Computed values

r²SCAN with hybrid band edges gives a Sr0.6Si0.4O1.4/GaN gate stack (remark: a learned potential made the glass; this method failed a lab check: barrier for electrons) a conduction band offset (CBO, barrier for electrons) of 2.439 eV. HSE06 + spin-orbit coupling predicts that the InAs0.5P0.5/In0.625Ga0.375As interface on InP(001) has a conduction band step from InAs0.5P0.5 to In0.625Ga0.375As of -0.142 eV, a valence band step from In0.625Ga0.375As to InAs0.5P0.5 of -0.156 eV, a calculated band gap E_g of InAs0.5P0.5 of 0.834 eV and a calculated band gap E_g of In0.625Ga0.375As of 0.536 eV. r²SCAN+rVV10 gives SrMg2As2(0001) on a GaGeTe(0001) substrate an interfacial work of separation of 0.28 J m-2, a shortest film–substrate distance of 3.10 Å and an interfacial dipole energy of 0.13 eV. HSE06 + spin-orbit coupling gives the In0.25Al0.75As/In0.8125Al0.1875As interface on InP(001) a conduction band step from In0.25Al0.75As to In0.8125Al0.1875As of -0.709 eV, a valence band step from In0.8125Al0.1875As to In0.25Al0.75As of -0.293 eV, a calculated band gap E_g of In0.25Al0.75As of 1.753 eV and a calculated band gap E_g of In0.8125Al0.1875As of 0.751 eV. r²SCAN+rVV10 with HSE06 band edges predicts that Ar(100) on an AgCuS(010) substrate has a valence band step from AgCuS to Ar of -5.34 eV and a conduction band step from AgCuS to Ar of 3.94 eV. r²SCAN+rVV10 gives Ti3Al(10-10) on an InAs(110) substrate a shortest film–substrate distance of 2.42 Å and an interfacial dipole energy of -0.27 eV. r²SCAN+rVV10 with HSE06 band edges predicts that Rh(001)/Ca-terminated CaSnO3(010) has a φ_Bn of 0.80 eV. r²SCAN+rVV10 with HSE06 band edges gives P6/mmm AlB2(0001) on Pnma PbCl2(001) (remark: this method failed a lab check: a barrier's change between two metals on one substrate) a φ_Bp of 1.39 eV. r²SCAN+rVV10 predicts that Fm-3m TaC(100) on P21/c As2S3(010) has a shortest film–substrate distance of 2.58 Å and an interfacial dipole energy of -0.78 eV. r²SCAN+rVV10 with HSE06 band edges predicts that ZrCoBi(110) on a SiB3(010) substrate has a valence band step from SiB3 to ZrCoBi of 0.71 eV and a conduction band step from SiB3 to ZrCoBi of -0.18 eV. r²SCAN+rVV10 gives AlF3(01-12) on a Ta(110) substrate (remark: this method missed its lab check) a static dielectric constant κ of the film's parent bulk crystal perpendicular to the interface of 4.84 and an optical permittivity ε_opt of the film material (bulk crystal, along the film normal) of 1.98. r²SCAN+rVV10 gives monoclinic MoTe2(001) on a PdGe(111) substrate an interfacial work of separation of 1.11 J m-2, a shortest film–substrate distance of 2.65 Å and a ΔΦ (MoTe2 relative to PdGe) of 0.14 eV.